Simulation summary

crystal	symmetry	case	functional	result
Nb2PtSi2	P4/mbm	Si(Pt)[0], 30-atom host supercell	r²SCAN	DOS within ~0.4 eV of EF 0.518 states/eV per atom
NbW2Mo2S10	-	neutral S vacancy (next to 2 Mo and 1 Nb) in a sheet, 30-atom cell	GFN1-xTB (tight binding)	calculated largest energy gap near the Fermi level 0.667 eV; calculated HOMO-LUMO energy gap ΔEHL 0.000 eV
Pb3CdSn2S6	P-1	Cd(Sn)[0], 36-atom host supercell	GGA-PBEsol	average outward movement of the atoms coordinating the defect site -0.110 Å; largest host-atom relaxation distance 0.197 Å
AgIn4AlTe8	P-42m	-	r²SCAN	cell length a 6.282 Å; cell parameter along the c axis 12.54 Å